{"compound": "initially bare Si0.5Ge0.5(100), with buckled dimers (p(2×2)), after adsorbing 4.9 F per nm²", "system": "1.23 nm² cell", "method": "r2SCAN+rVV10", "remark": "a rebuilt layer, which a real surface needn't reach; one random arrangement of the alloy", "Q_Bader (mean, before modification) of surface Si that ends up bonded to 1 added F [e]": -0.15, "mean Bader charge of surface Si bonded to 1 added F, after modification [e]": 0.81, "mean back-bond length before the modification step for surface silicon that takes up 1 added F (only bonds to germanium and silicon that remain intact) [Å]": 2.370, "⟨d⟩ after modification (intact back bonds to Ge and Si, surface Si with 1 added F) [Å]": 2.404}
{"compound": "restructured a-SiO2 with OH groups after adsorption of 2.8 HCl molecules per nm²", "system": "surface unit cell of 1.45 nm²", "method": "r2SCAN+rVV10", "remark": "a rebuilt layer, which a real surface needn't reach; one patch of a glass that a learned potential made", "Q_Bader (mean, before modification) of surface Si that ends up bonded to 1 added Cl [e]": 3.35, "mean Bader charge of surface Si bonded to 1 added Cl, after modification [e]": 3.29, "average initial length of the Si–O back bonds left unbroken by the modification, for surface Si atoms that bond to 1 added Cl [Å]": 1.633, "dbb(Si–O), mean over intact back bonds, after modification, surface Si bonded to 1 added Cl [Å]": 1.621}
{"compound": "HCl-adsorbed a-InGaZnO4 (6.0 HCl/nm², initially bare surface)", "system": "surface unit cell of 1.16 nm²", "method": "r2SCAN+rVV10", "remark": "a rebuilt layer, which a real surface needn't reach; one patch of a glass that a learned potential made", "Q_Bader (mean, before modification) of surface Zn that ends up bonded to 2 added Cl [e]": 1.28, "mean Bader charge of surface Zn bonded to 2 added Cl, after modification [e]": 1.26, "average initial length of the Zn–O back bonds left unbroken by the modification, for surface Zn atoms that bond to 2 added Cl [Å]": 2.065, "dbb(Zn–O), mean over intact back bonds, after modification, surface Zn bonded to 2 added Cl [Å]": 1.943}
{"compound": "F adsorbed on clean Al(111), coverage 3.6 nm⁻²", "system": "surface unit cell of 0.83 nm²", "method": "r2SCAN+rVV10", "remark": "a rebuilt layer, which a real surface needn't reach", "mean Bader charge of lifted surface Al bonded to 3 F from the added atoms, before modification [e]": 0.01, "bond length d_avg before modification (unbroken backbonds to Al neighbors, lifted surface Al coordinated to 3 added F) [Å]": 2.820, "final (post-modification) average length of the surviving Al–Al back bonds of a lifted surface Al that has gained 3 F from the added atoms [Å]": 2.778}
{"compound": "Si(111), with one H on each top Si atom, after adsorbing 6.9 H per nm²", "system": "1.15 nm² cell", "method": "r2SCAN+rVV10", "remark": "a rebuilt layer, which a real surface needn't reach", "mean Bader charge of lifted surface Si bonded to 2 H from the added atoms, before modification [e]": -0.01, "average Bader atomic charge after the modification, for lifted surface Si bonded to 2 of the added H [e]": 2.09}
{"compound": "TiN(111), with a full layer of O in the places of the next N, after adsorbing 12.9 Cl per nm²", "system": "surface unit cell of 0.93 nm²", "method": "r2SCAN+rVV10", "remark": "a rebuilt layer, which a real surface needn't reach", "Q_Bader (mean, before modification) of surface Ti that ends up bonded to 1 added Cl [e]": 2.09, "mean Bader charge of surface Ti bonded to 1 added Cl, after modification [e]": 2.12, "mean length of the intact back bonds to N, O before the modification (surface Ti bonded to 1 Cl of the added atoms) [Å]": 2.058, "mean length of the intact back bonds to N, O after the modification (surface Ti bonded to 1 Cl of the added atoms) [Å]": 2.091}
{"compound": "β-Si3N4(0001) (6.0 NH2 nm⁻², 6.0 NH nm⁻²) covered with 4.0 nm⁻² of adsorbed HCl", "system": "surface unit cell of 1.50 nm²", "method": "r2SCAN+rVV10", "Q_Bader (mean, before modification) of surface N that ends up bonded to 1 added H [e]": -1.57, "mean Bader charge of surface N bonded to 1 added H, after modification [e]": -1.49}
{"compound": "initially clean amorphous HfO2 with 0.8 O atoms per nm² each replaced by 2 F", "system": "surface unit cell of 1.20 nm²", "method": "r2SCAN+rVV10", "remark": "one patch of a glass that a learned potential made", "Q_Bader (mean, before modification) of surface Hf that ends up bonded to 1 added F [e]": 2.68, "mean Bader charge of surface Hf bonded to 1 added F, after modification [e]": 2.74, "average initial length of the Hf–O back bonds left unbroken by the modification, for surface Hf atoms that bond to 1 added F [Å]": 2.149, "dbb(Hf–O), mean over intact back bonds, after modification, surface Hf bonded to 1 added F [Å]": 2.125}
{"compound": "S-covered NiAl(110) at a coverage of 13.0 S atoms/nm², starting from the clean surface", "system": "surface unit cell of 0.92 nm²", "method": "r2SCAN+rVV10", "remark": "a rebuilt layer, which a real surface needn't reach", "Q_Bader (mean, before modification) of surface Al that ends up bonded to 2 added S [e]": 1.51, "mean Bader charge of surface Al bonded to 2 added S, after modification [e]": 1.99, "average initial length of the Al–Ni back bonds left unbroken by the modification, for surface Al atoms that bond to 2 added S [Å]": 2.504, "dbb(Al–Ni), mean over intact back bonds, after modification, surface Al bonded to 2 added S [Å]": 2.620}
{"compound": "S adsorbed on clean Cu(111), coverage 9.1 nm⁻²", "system": "surface unit cell of 0.66 nm²", "method": "r2SCAN+rVV10", "remark": "a rebuilt layer, which a real surface needn't reach", "mean Bader charge of lifted surface Cu bonded to 2 S from the added atoms, before modification [e]": -0.03, "average Bader atomic charge after the modification, for lifted surface Cu bonded to 2 of the added S [e]": 0.41, "bond length d_avg before modification (unbroken backbonds to Cu neighbors, lifted surface Cu coordinated to 2 added S) [Å]": 2.518, "final (post-modification) average length of the surviving Cu–Cu back bonds of a lifted surface Cu that has gained 2 S from the added atoms [Å]": 2.596}
{"compound": "N adsorbed on clean Ru(0001), coverage 11.9 nm⁻²", "system": "surface unit cell of 0.76 nm²", "method": "r2SCAN+rVV10", "remark": "a rebuilt layer, which a real surface needn't reach", "Q_Bader (mean, before modification) of surface Ru that ends up bonded to 1 added N [e]": -0.01, "mean Bader charge of surface Ru bonded to 1 added N, after modification [e]": 0.30, "average initial length of the Ru–Ru back bonds left unbroken by the modification, for surface Ru atoms that bond to 1 added N [Å]": 2.659, "mean interatomic distance along intact Ru–Ru back bonds in the modified surface, for surface Ru binding 1 added N [Å]": 2.680}
{"compound": "initially bare monoclinic ZrO2(-111), after replacing 3.0 O per nm² by 2 F each", "system": "1.33 nm² cell", "method": "r2SCAN+rVV10", "Q_Bader (mean, before modification) of surface Zr that ends up bonded to 1 added F [e]": 2.65, "mean Bader charge of surface Zr bonded to 1 added F, after modification [e]": 2.70, "average initial length of the Zr–O back bonds left unbroken by the modification, for surface Zr atoms that bond to 1 added F [Å]": 2.181, "dbb(Zr–O), mean over intact back bonds, after modification, surface Zr bonded to 1 added F [Å]": 2.164}